DFT results

Fe(SeO₄)F [P-1, No. 2]
functional: r²SCAN+U
highest phonon frequency: 958 cm-1
highest longitudinal phonon frequency at gamma: 955 cm-1
mean phonon frequency: 387 cm-1
Debye temperature of the mean phonon frequency: 742 K
widest phonon gap: 280 cm-1
zero point energy: 71.9 meV/atom

Zn₅Te₄S [Imm2, No. 44]
functional: r²SCAN+rVV10
highest phonon frequency: 313 cm-1
highest longitudinal phonon frequency at gamma: 313 cm-1
mean phonon frequency: 143 cm-1
Debye temperature of the mean phonon frequency: 275 K
widest phonon gap: 20 cm-1
zero point energy: 26.6 meV/atom

BaCl₂·H₂O [Pnma, No. 62]
functional: r2SCAN
highest phonon frequency: 3749 cm-1
highest longitudinal phonon frequency at gamma: 3749 cm-1
mean phonon frequency: 662 cm-1
Debye temperature of the mean phonon frequency: 1269 K
widest phonon gap: 1924 cm-1
zero point energy: 123.1 meV/atom

AgTeO₃ [P2₁/m, No. 11]
functional: r2SCAN
highest phonon frequency: 765 cm-1
highest longitudinal phonon frequency at gamma: 765 cm-1
mean phonon frequency: 306 cm-1
Debye temperature of the mean phonon frequency: 587 K
widest phonon gap: 14 cm-1
zero point energy: 56.9 meV/atom

AcTiAsO₂ [Cmcm, No. 63]
functional: r2SCAN
remark: may be too low, without LO-TO splitting
highest phonon frequency: 661 cm-1

RbMnP [P4/nmm]
functional: r²SCAN+rVV10
highest phonon frequency: 320 cm-1
highest longitudinal phonon frequency at gamma: 320 cm-1
mean phonon frequency: 165 cm-1
Debye temperature of the mean phonon frequency: 316 K
widest phonon gap: 60 cm-1
zero point energy: 30.6 meV/atom

ErPt₂Si₂ [P4/nmm, No. 129]
functional: r2SCAN
highest phonon frequency: 410 cm-1
mean phonon frequency: 186 cm-1
Debye temperature of the mean phonon frequency: 357 K
widest phonon gap: 130 cm-1
zero point energy: 34.6 meV/atom
isochoric specific heat at 298 K: 0.186 J/(g K)

SrYAuTe₃ [P2₁/m, No. 11]
functional: r²SCAN+rVV10
highest phonon frequency: 197 cm-1
highest longitudinal phonon frequency at gamma: 195 cm-1
mean phonon frequency: 96 cm-1
Debye temperature of the mean phonon frequency: 185 K
widest phonon gap: 0 cm-1
zero point energy: 17.9 meV/atom

Ce(HCO₂)₃ (cerium triformate) [R3m, No. 160]
functional: r²SCAN+U
highest phonon frequency: 3030 cm-1
mean phonon frequency: 820 cm-1
Debye temperature of the mean phonon frequency: 1572 K
widest phonon gap: 1332 cm-1
zero point energy: 152.4 meV/atom
isochoric specific heat at 298 K: 0.644 J/(g K)

Zn(N₃)₂ (zinc diazide) [C2, No. 5]
functional: r2SCAN
highest phonon frequency: 2291 cm-1
highest longitudinal phonon frequency at gamma: 2290 cm-1
mean phonon frequency: 582 cm-1
Debye temperature of the mean phonon frequency: 1116 K
widest phonon gap: 726 cm-1
zero point energy: 108.2 meV/atom

BiTiSbO6 [P-31c]
functional: r2SCAN
highest phonon frequency: 705 cm-1
highest longitudinal phonon frequency at gamma: 705 cm-1
mean phonon frequency: 354 cm-1
Debye temperature of the mean phonon frequency: 678 K
widest phonon gap: 0 cm-1
zero point energy: 65.8 meV/atom

LiAg₃Ru₂O₆ [C2/m, No. 12]
functional: r2SCAN
remark: may be too low, without LO-TO splitting
highest phonon frequency: 635 cm-1

MgRuF₆ [R-3, No. 148]
functional: r2SCAN
highest phonon frequency: 692 cm-1
highest longitudinal phonon frequency at gamma: 692 cm-1
mean phonon frequency: 310 cm-1
Debye temperature of the mean phonon frequency: 595 K
widest phonon gap: 88 cm-1
zero point energy: 57.6 meV/atom

La2CrO2Se2 [P-1]
functional: r2SCAN
highest phonon frequency: 529 cm-1
highest longitudinal phonon frequency at gamma: 529 cm-1
mean phonon frequency: 207 cm-1
Debye temperature of the mean phonon frequency: 397 K
widest phonon gap: 44 cm-1
zero point energy: 38.5 meV/atom

AgRhF₅ [C2/c, No. 15]
functional: r2SCAN
remark: has imaginary modes; may be too low, without LO-TO splitting
highest phonon frequency: 613 cm-1

Ba₂YFe₃O₈ [P4/mmm, No. 123]
functional: r²SCAN+U
highest phonon frequency: 712 cm-1
mean phonon frequency: 301 cm-1
Debye temperature of the mean phonon frequency: 578 K
widest phonon gap: 0 cm-1
zero point energy: 56.1 meV/atom
isochoric specific heat at 298 K: 0.435 J/(g K)